First-principles data

| Crystal | Symmetry | Case | Theory | Result |
|---|---|---|---|---|
| LaRhH6 | R-3m | - | SG4 | average volume per atom 8.7 Å³/atom |
| AgCu3Ga2 | P3m1 | on the lattice of AgCu3Al2 | hybrid DFT (HSE06) | theoretical energy gap 0.00 eV |